PET-MAD-S 1.6 (machine-learned potential) run on SiIn (space group I-4m2) finished: formation energy = 0.45 eV per atom